DFT results

Within DLPNO-CCSD(T)/CBS//B3LYP-D4 plus ωB97M-V/SMD solvation, the aqueous reaction HF + Si(OH)2(NHSiH3)(OP(O)(OH)2) → SiH3(NH2) + SiF(OH)2(OP(O)(OH)2) (undissociated molecules at 1 mol/L in pure water, no explicit solvent) (remark: checked against only a few measurements; the continuum hydrates HF too weakly) is found to have a Δ_rG(25 °C) of -63.2 kJ/mol.

Within harmonic transition-state theory on rev-vdW-DF2, the dissociation of adsorbed SiH2I into adsorbed SiHI and H on the Ni/Si-terminated NiSi(111) surface (remark: this method missed its lab check on barriers) is found to have a 200 °C forward rate constant, log10(k/s⁻¹) of 8.4, a 300 °C forward rate constant, log10(k/s⁻¹) of 9.2, a 400 °C forward rate constant, log10(k/s⁻¹) of 9.8 and a base-10 logarithm of the per-site reverse rate constant in s⁻¹ at 300 °C and unit coverages of 4.7.

Within RPBE//r²SCAN+rVV10, the reaction Al (adatom) + Si (top layer) → Al (top layer) + Si (adatom) (an adatom's exchange into the top layer) on clean Si(001)-2x1 with its in-plane lattice constant changed by +1.5% (surface supercell of 2.44 nm²) (remark: not checked against measurements; a bare dimer is flat rather than buckled in some state; a higher saddle may lie on the way; its electronic state is in doubt; on this stretched face a flat dimer may be lower) is found to have a forward activation energy of 1.18 eV and a reverse activation energy of 0.72 eV.

Within LAK ΔSCF on r²SCAN geometries, an In atom (neighbours O at 2.03, 2.05, 2.21, 2.25 and 2.31 Å; nearest metal Ga at 2.88 Å; 2.4 Å from the defect) at an O vacancy (charge +2; the missing O was bonded to 2 In and 2 Zn; nearest metals In at 2.2 Å, In at 2.4 Å, Zn at 2.7 Å, Zn at 2.9 Å and Zn at 3.1 Å) in amorphous phase of InGaZnO4 (270 K/ps quench) (remark: not checked against measurements; a learned potential made the glass; without the cell's charged background, about 0.2 eV higher per unit of positive charge) is found to have a ΔE_B(In 3d) with respect to the pristine-film In average of 0.61 eV.

Within B2GP-PLYP-D3(BJ)//ωB97X-D3(BJ), the gas-phase dissociative electron attachment e⁻ + AlH(NHMe) → AlH⁻ + NHMe (remark: not checked against measurements) is found to have a thermodynamic threshold (T = 0 K) of 2.69 eV.

Within r²SCAN+rVV10, the P21/c monoclinic phase of HfO2 with Si dopants occupying 9.38% of cation sites (zero external stress, random alloy modelled by one Hf29Si3O64 SQS) (remark: the monoclinic phase is strongly distorted) is found to have an effective coordination number around Si of 4.6, an average first-shell bond length of Si of 1.740 Å, an effective coordination number around Hf of 6.3, an average first-shell bond length of Hf of 2.107 Å, an effective coordination number around O of 2.9 and an average first-shell bond length of O of 2.042 Å.

An O atom (neighbours Ga at 1.84 Å (which has 4 O), Ga at 1.88 Å (4 O), Zn at 1.98 Å (4 O); 3.63 Å from the defect) at an O vacancy (charge 0; the missing O was bonded to 2 Ga and 1 Zn; nearest metals Ga at 1.3 Å, Ga at 1.3 Å, Zn at 3.0 Å, Zn at 3.0 Å and Zn at 3.5 Å) in amorphous mixed oxide of indium, gallium and zinc in the atomic proportions 1:3:6 was studied in LAK with a full core hole on r²SCAN geometries (remark: such values missed their lab check; a learned potential made the glass; includes a lasting rearrangement of the glass), where its O K-edge absorption onset shift relative to the same atom without the defect equals -0.53 eV and its change in oxygen K-edge X-ray absorption centroid energy from that of the same atom without the defect equals -0.01 eV.

Ag on the Ti site in rutile titanium dioxide (No. 136) (net magnetization 1 μB (q = 0), 0 μB (q = -1), metastable geometry for q = 0) was studied in HISS (remark: the spin is unsure; depends on the cell's size; the host also self-traps holes; such values missed their lab check), where its photon energy of vertical emission on hole capture at charge -1, if radiative equals 0.17 eV and its Franck-Condon photoionization energy for hole release from charge 0 equals 2.02 eV.

the reaction Cu(CH3)* → Cu* + CH3* on Al-terminated θ-CuAl2(001) was studied in rev-vdW-DF2 (remark: this method missed its lab check; the saddle has no imaginary mode on a rigid slab), where its E_a from the adsorbed reactant equals 0.31 eV.

Within r²SCAN+rVV10, Mo(CO)6 adsorbed on a full inhibitor layer of trimethoxy(phenyl)silane (bound by SiPh(OMe)3 + H* → SiC8H11O2* + CH4O; 2.1 per nm²) on amorphous SiO2 with 4.1 OH/nm² (supercell area of 1.45 nm²) (remark: not checked against measurements; one patch of a glass that a learned potential made; the slab has a lower form) is found to have an energy of molecular adsorption, with negative values meaning bound of -0.63 eV.

Within r²SCAN+rVV10, (2,4-dimethylpentadienyl)(ethylcyclopentadienyl)ruthenium adsorbed on a full inhibitor layer of butylphosphonic acid (bound by BuPO3H2 → PC4H10O3* + ½ H2; 5.6 per nm²) on clean TiN (100) facet (supercell area of 1.78 nm²) (remark: not checked against measurements; its electronic state is in doubt) is found to have an energy of molecular adsorption, with negative values meaning bound of -0.47 eV.

a substitutional Gd atom occupying the Hf site at the (011) wall between head-to-tail 90° domains in polar orthorhombic HfO2 (Pca21) (twin law (a,b,c) → (a,c,b), defect of charge -1 at (0.5, 0.5, 0) in the nonpolar parent-phase cell, 1 defect/74 Å² of wall) was studied in LDA on r²SCAN+rVV10 geometries (remark: not checked against measurements; the two domains differ here, though by symmetry they shouldn't; the periodic cell distorts the wall's potential step; uncorrected for its images' field, which can attract the wall), where its absolute energy difference between the two domains equals 0.031 eV.

Within DFT-r2SCAN, vacancy-assisted diffusion of substitutional F on O sites in wurtzite zinc oxide (No. 186) (path: the lowest for long-range travel within one plane, charge +1) (remark: a rival form or path lies close; not checked against measurements) is found to have a lowest principal value of the elastic dipole difference, saddle point minus orientation-averaged ground state (positive = expansive) of 8.4 eV, a middle principal value of the elastic dipole difference between the transition state and the orientational average of the ground state, positive for expansion of 9.8 eV and a highest principal value of the activation elastic dipole tensor (saddle point minus orientation-averaged ground state, positive for expansion) of 15.4 eV.

Within LAK on r²SCAN geometries, a Zn atom (bonded to 5 O at 1.99 to 2.38 Å) in indium zinc oxide (amorphous, 1 In per 1 Zn) (non-defective cell, melt-quench realization 3) (remark: such values missed their lab check; a learned potential made the glass) is found to have a ⁶⁷Zn quadrupolar coupling constant C_Q of -13.5 MHz.

tetragonal (P42/nmc) ZrO2 with Gd on 6.25% of the cation sites and compensating vacancies on 1.56% of the O sites (clamped to the polar phase's (001) plane at -1% biaxial strain, in its own lowest orientation, one quasi-random Zr30Gd2O63 cell) was studied in DFT-r2SCAN (remark: not checked against measurements), where its tr(ε_∞)/3 equals 5.01.

the splitting of a free NbCl4(NCO) molecule into neutral NbCl3(NCO) and Cl fragments was studied in PBE0-D3(BJ)//ωB97X-D3(BJ) (remark: not checked against measurements), where its bond strength (BDE, 0 K) equals 3.00 eV.

The band of the N-H stretch of NH bonded to two Si (the lower in wavenumber of 2 such; one mode per cell) at the reacting site after the step N-H* + Hf(OMe)4 → N-Hf(OMe)3* + MeOH on (0001)-oriented β-Si3N4 with 6.0 NH2 and 6.0 NH surface species per nm² (simulation cell of 1.5 nm²) was studied in DFT-PBEsol (remark: not checked against measurements; the product may have lower forms), where its infrared intensity I_⊥ (per cell, field perpendicular to the surface plane) equals 9.3 km/mol.

Within ωB97M-V//ωB97X-D3(BJ), the gas-phase dissociation SnBrI⁺ → SnBr⁺ + I (remark: not checked against measurements) is found to have a ΔE of dissociation at 0 K of 0.62 eV.

The reaction RuCp2 → C10H9Ru* + H* (by C-H scission; RuCp2 = bis(cyclopentadienyl)ruthenium) at a full inhibitor layer of ethanol (bound by EtOH → C2H5O* + ½ H2; 5.7 per nm²), less one molecule per cell, on bare Ru(0001) (1.57 nm² cell, gas at 10 Pa) was studied in transition-state theory on r²SCAN+rVV10 (remark: not checked against measurements; from a constrained structure, not a true saddle; the inhibitors move aside, over an unknown barrier; the top may be a constrained point on the way into the layer; with estimated vibrations), where its E_a(from adsorbed state, 250 °C) in the Arrhenius rate law equals 0.27 eV, its log10 of the pre-exponential factor for the reaction from the adsorbed state in s⁻¹ at 250 °C equals 12.1, its log10(k/s⁻¹) from the adsorbed state at 250 °C equals 9.5, its log10(k_−1/s⁻¹) for the reverse step at 250 °C equals 10.7 and its log10 of the reactive uptake coefficient at 250 °C equals -1.6.

the Al–Hf pair (neutral atoms, isolated) (lowest electronic state found, relative to the separated-atom limit) was studied in scalar-relativistic ωB97M-V (remark: not checked against measurements), where its potential energy of interaction with the atoms 0.25 Å apart equals 8876.1 eV, its potential energy of interaction with the atoms 0.3 Å apart equals 5622.7 eV, its potential energy of interaction with the atoms 0.35 Å apart equals 3739.9 eV, its potential energy of interaction with the atoms 0.4 Å apart equals 2595.3 eV, its potential energy of interaction with the atoms 0.45 Å apart equals 1854.0 eV and its potential energy of interaction with the atoms 0.5 Å apart equals 1345.2 eV.

initially bare W(110), after adsorbing 1.2 Cl per nm² (0.85 nm² cell) was studied in r²SCAN+rVV10 (remark: this method missed its lab check on level shifts), where its Φ equals 4.76 eV and its work-function difference, modified minus unmodified surface equals -0.18 eV.

The reaction APTES → C9H22NO3Si* + H* (by N-H scission; APTES = (3-aminopropyl)triethoxysilane) on amorphous Al2O3 with 7.2 OH/nm² (10 Pa gas pressure, 1.11 nm² cell) was studied in transition-state theory on rev-vdW-DF2//r²SCAN+rVV10 (remark: this method missed its lab check on sticking probabilities; crowded by its periodic images; one patch of a glass that a learned potential made; the slab has a lower form; with estimated vibrations), where its log10(k/s⁻¹) from the adsorbed state at 250 °C equals -1.7.

Within DFT-PBEsol, the step along [010] on the Al-ended (100) surface of NiAl (Pm-3m) (unreconstructed, one layer high, from the vicinal (301) surface with terraces 8.6 Å wide, lowest-energy edge termination in PBEsol at midway chemical potentials, whose least coordinated atom is Al with 8 neighbours, with 0.5 fewer Al atoms per period than the crystal and its terraces would have) is found to have a decrease in step formation energy per step period upon structural relaxation of 88 meV, a number of extra broken bonds per step period relative to the terraces (2.98 Å cutoff) of 2, a period along the step edge of 2.86 Å and a h_step of 2.86 Å.

cyclo[CH2CH2CH2CH2CH2](ads) on HfN(100), Hf/N-terminated was studied in r²SCAN+rVV10//rev-vdW-DF2 (remark: the same calculation in rev-vdW-DF2 missed its lab check on binding energies; the program warned about an electronic state), where its free energy of adsorption with harmonic vibrational contributions at 200 °C and 10 Pa equals 0.55 eV, its free energy of adsorption with harmonic vibrational contributions at 300 °C and 10 Pa equals 0.78 eV and its free energy of adsorption with harmonic vibrational contributions at 400 °C and 10 Pa equals 1.01 eV.

Within r²SCAN ΔSCF, an In atom (neighbours O at 2.12, 2.17, 2.18, 2.19, 2.31, 2.31 and 2.52 Å; nearest metal Zn at 2.94 Å) in amorphous mixed oxide of indium, gallium and zinc in the atomic proportions 2:1:3 (non-defective cell, melt-quench realization 1) (remark: not checked against measurements; a learned potential made the glass) is found to have a ΔE_B(In 3d) with respect to the pristine-film In average of -0.23 eV.

Within RPBE, an adsorbed molybdenum atom on the (211) facet of bcc molybdenum (ideal, unreconstructed surface) (remark: not checked against measurements) is found to have a bulk-referenced formation energy of 0.92 eV.

Within r²SCAN-D4//PBE0-D3(BJ), the gas-phase reaction MoO2(Me-amd)2 + NH3 → MoO2(NH2)(Me-amd) + HMe-amd (Me-amd: N,N'-dimethylacetamidinato) (remark: not checked against measurements; the saddle lies below the separated products; the barrier from the reactants' complex may be much higher) is found to have an enthalpy of activation at 298 K (one step, relative to separated reactants) of 8.4 kJ/mol.

The reaction Si-O + H2O → Si-OH + H-O of one molecule with one Si-O bond in amorphous organosilicate dielectric (SiCOH) averaging 0.67 methyl groups per silicon atom (simulated as Si27C18O45H54) (at the top of the barrier, for one 1.61 Å bond picked for a low TS, first shell of attacked Si: 4 O, of leaving O: 2 Si, angle at that O: 133°) was studied in r²SCAN+rVV10 (remark: the glass is a bond-switching model), where its QTAIM charge of the attacked Si center equals 3.27 e, its net atomic charge of the leaving O from Bader analysis equals -1.55 e, its partial charge (Bader) on the molecule's O equals -1.37 e and its transferred-H Bader charge equals 0.67 e.

the gas-phase reaction Si(CH3)3(OC(CH3)(CHC(CH3)(O))) → Si(CH3)3(OH) + CH3C(O)CHCCH2 was studied in r²SCAN+rVV10//PBE0-D3(BJ) (remark: not checked against measurements), where its molar reaction enthalpy at 298 K equals 132.2 kJ/mol.

Within PBEsol ΔSCF on r²SCAN geometries, Cl on C's site next to interstitial F in 4H-SiC (P63mc) (4H polytype, charge +2, on the C site with 4 Si at 1.89 Å, atom: Cl with 4 Si at 2.13 to 2.51 Å and 1 F at 2.25 Å, part of the defect) (remark: such values missed their lab check, which had only other elements) is found to have a Cl 2p core-level binding energy shift relative to substitutional Cl on the C site in charge state +3 of -1.11 eV.

the N–Mn pair (neutral atoms, isolated) (lowest electronic state found, relative to the separated-atom limit) was studied in scalar-relativistic PBE0 (remark: not checked against measurements), where its potential energy of interaction with the atoms 0.4 Å apart equals 732.9 eV, its potential energy of interaction with the atoms 0.45 Å apart equals 532.2 eV, its potential energy of interaction with the atoms 0.5 Å apart equals 385.5 eV, its potential energy of interaction with the atoms 0.6 Å apart equals 200.9 eV, its potential energy of interaction with the atoms 0.7 Å apart equals 105.2 eV and its potential energy of interaction with the atoms 0.8 Å apart equals 55.96 eV.

Within r²SCAN+rVV10, polar orthorhombic (Pca21) ZrO2 with Ga on 3.12% of the cation sites and Ta on 3.12% of the cation sites (stress-free, one quasi-random Zr30GaTaO64 cell, uniform polarization reversal through the tetragonal structure) (remark: not checked against measurements) is found to have a barrier height for polarization switching of 30.0 meV per formula unit, an energy of the switched state relative to the initial state, with the dopant sites unchanged of 0.3 meV per formula unit and a ½ΔP on switching, c-axis component of 51.3 μC cm⁻².